First-principles data

Task: estimate the HSE result for the (11-20) face of Sc$_{3}$HfPd$_{4}$ (R-3m, No. 166) (slab thickness = 9.3 Å) (remark: doubtful: it includes the strain energy of another functional's geometry).
Answer: surface energy 1.31 J/m2

Task: estimate the LDA result for the (010) face of ScCoP (Pnma, No. 62) (slab thickness = 9.3 Å).
Answer: density of states within about 0.2 eV of the Fermi level 0.749 states/eV per atom

Q: What does SevenNet-0 (machine-learned potential) give for the (010) surface of PtPdTe2Se2 (Pc) (6.5 Å film)?
A: The surface energy is 0.07 J/m2.

Task: estimate the MACE-MPA-0 (machine-learned potential) result for Ir substituting for Sr in Sr2CuO3 (Immm) (1 in 10) (remark: doubtful: the cells may differ in a second way, such as a distortion that only some of them made, so their differences needn't come from the stated change).
Answer: substitution energy 7.35 eV

Task: estimate the HSE result for copper-site tin in Cu$_{3}$N (Pm-3m, No. 221) (substitution level 1/24).
Answer: calculated widest gap near the Fermi level 0.348 eV and calculated gap between filled and empty levels 0.000 eV
In the lab, undoped Cu3N (anti-ReO3, Pm-3m) shows an optical gap of 1.92 eV (UV-vis absorption).

Task: estimate the HSE result for the (110) face of MnCo$_{2}$Al$_{3}$ (P4/mmm, No. 123) (slab thickness = 4.0 Å) (remark: doubtful).
Answer: work function 4.33 eV

Task: estimate the GGA-PBEsol result for LaSc$_{2}$Rh$_{9}$ (C2/m, No. 12).
Answer: shortest distance between two atoms 2.553 Å

Q: What does LDA give for the (100) face of CaPtGeSi$_{2}$ (I4mm, No. 107) (slab thickness = 10.7 Å)?
A: The work function is 4.26 eV.

Task: estimate the N12-SX result for a neutral potassium interstitial in KCdSbCl$_{6}$ (P312, No. 149) (calculated in a cell of 27 atoms).
Answer: calculated widest gap near the Fermi level 2.654 eV, calculated gap between filled and empty levels 1.722 eV, net spin moment of the cell 1 μB and largest spin moment on one atom 0.592 μB

Task: estimate the r²SCAN-L result for the (101) face of HgS (P4$_{2}$/mnm, No. 136) (slab thickness = 14.4 Å) (remark: doubtful: it includes the strain energy of another functional's geometry).
Answer: surface energy -0.01 J/m2

Q: What does PET-MAD-S 1.6 (machine-learned potential) give for Fr$_{3}$HBr$_{2}$ (P-3m1, No. 164)?
A: The volume is 43.3 Å³/atom.

Task: estimate the B3LYP result for yttrium-site zirconium (site 2 of 2) in La$_{3}$Y$_{2}$ScO$_{9}$ (Cm, No. 8) (substitution level 1/4).
Answer: calculated widest gap near the Fermi level 3.962 eV, calculated gap between filled and empty levels 1.408 eV, net spin moment of the cell 1 μB and largest spin moment on one atom 0.053 μB

Q: What does GGA-PBEsol give for Cr$_{2}$CoGe (F-43m, No. 216) (remark: doubtful)?
A: The lattice constant a is 5.694 Å, the density is 8.476 g/cm³, the mean distance to the nearest neighbour is 2.466 Å and the mean distance from Cr to its 8 nearest neighbours is 2.466 Å.

Q: What does HSE give for copper-site boron in stannite-type Cu$_{2}$ZnGeTe$_{4}$ (substitution level 1/8)?
A: The calculated gap between filled and empty levels is 0.000 eV.

Task: estimate the GGA-PBEsol result for the (100) face of NiAgZn$_{4}$ (C2/m, No. 12) (slab thickness = 17.2 Å).
Answer: surface energy 1.00 J/m2

Q: What does GGA-PBEsol give for a neutral bromine-on-bismuth antisite defect in PrBi$_{2}$O$_{4}$Br (P4/mmm, No. 123) (pure-element reservoirs, 32-atom supercell)?
A: The defect formation energy is 1.84 eV.

Task: estimate the GGA-PBEsol result for Sr$_{3}$Hg$_{2}$Ge$_{2}$ (Immm, No. 71).
Answer: volume 29.3 Å³/atom

Q: What does MACE-MPA-0 (machine-learned potential) give for PtPd3Au2 (P4/mmm)?
A: The bulk modulus is 158 GPa.

Task: estimate the HISS result for the (11-20) face of Sr$_{2}$AsCl (R-3m, No. 166) (slab thickness = 11.1 Å).
Answer: electron affinity 2.39 eV

Q: What does r²SCAN give for Au$_{2}$SnSb (R-3m, No. 166)?
A: The lattice constant a is 4.081 Å, the lattice constant c is 19.20 Å, the density is 11.41 g/cm³, the mean distance to the nearest neighbour is 2.848 Å and the shortest distance between two atoms is 2.847 Å.

Q: What does r²SCAN+SOC give for the (110) surface of Sr3MgIn2 (P4/mmm) (8.6 Å film) (remark: doubtful: it includes the strain energy of another functional's geometry)?
A: The surface energy is 0.59 J/m2.

Task: estimate the GGA-PBEsol result for Ta$_{2}$Mo$_{3}$Fe (R-3m, No. 166).
Answer: density 12.46 g/cm³, mean distance to the nearest neighbour 2.694 Å, lattice constant a 5.092 Å, lattice constant c 12.56 Å and mean distance from Mo to its 6 nearest neighbours 2.550 Å

Task: estimate the r²SCAN result for the (11-20) face of Li$_{6}$AsSb (P-6m2, No. 187) (slab thickness = 9.0 Å).
Answer: surface energy 0.59 J/m2

Q: What does HSE06+D3(BJ) give for SnTiNb$_{2}$S$_{8}$ (Cm, No. 8) (remark: doubtful: it includes the strain energy of another functional's geometry)?
A: The energy of formation is -1.11 eV/atom.

Q: What does LDA give for plutonium-site tungsten in NaCl-type PuBi (substitution level 1/16) (remark: doubtful: it includes the strain energy of another functional's geometry)?
A: The substitution energy is 3.93 eV.

Q: What does PET-OMat-S (machine-learned potential) give for Ca$_{2}$GdYLi$_{4}$Pb$_{4}$ (C2/m, No. 12)?
A: The transverse speed of sound in a polycrystal is 2.047 km/s and the elastic Debye temperature is 228.4 K.

Task: estimate the HSE result for GaB$_{4}$P$_{5}$ (R3m, No. 160).
Answer: density of states within about 0.4 eV of the Fermi level 0.034 states/eV per atom

Q: What does HSE give for the (001) surface of YAu3 (Pmmn) (10.2 Å film) (remark: doubtful: it includes the strain energy of another functional's geometry)?
A: The surface energy is 1.26 J/m2.

Q: What does HSE give for Ba$_{2}$OHI (C2/m, No. 12)?
A: The energy of formation is -1.92 eV/atom.

Task: estimate the r²SCAN result for neutral copper in an interstitial position in Ga$_{4}$Al$_{3}$Sb$_{7}$ (R3, No. 146) (calculated in a cell of 28 atoms).
Answer: largest shift of a host atom 0.068 Å

Task: estimate the r²SCAN-L result for Ca$_{3}$Ir$_{4}$Sn$_{4}$ (I-42m, No. 121).
Answer: density of states within about 0.4 eV of the Fermi level 0.457 states/eV per atom

Task: estimate the PET-OMat-S (machine-learned potential) result for the (110) face of AuCu$_{4}$ (I4/m, No. 87) (slab thickness = 12.4 Å).
Answer: surface energy 1.53 J/m2
In the lab, Cu0.8Au0.2 (alloy) shows a mean surface energy of 1.16 J/m² (1123 K).